r2SCAN gives DyCoAl2 in Cmcm a computed bandgap energy of 0.00 eV.